First-principles data

crystal & theory & remark & thermodynamic threshold energy at 0 K [eV] \\
\hline
the gas-phase dissociative electron attachment e⁻ + ZrFCl2 → ZrFCl + Cl⁻ & r²SCAN-D4//ωB97X-D3(BJ) & not checked against measurements & 1.78 \\
the gas-phase ion-pair formation e⁻ + GeHBr2 → GeHBr⁺ + Br⁻ + e⁻ & r²SCAN-D4//ωB97X-D3(BJ) & not checked against measurements & 8.01 \\
gas-phase dissociative ionization e⁻ + AlHMe → AlH⁺ + CH3 + 2 e⁻ & ωB97M-V//ωB97X-D3(BJ) & not checked against measurements & 10.04 \\
electron-induced dipolar dissociation of gaseous LaFCl$_{2}$ into F⁻ and LaCl$_{2}$⁺ & CCSD(T)//ωB97X-D3(BJ) & not checked against measurements & 9.40 \\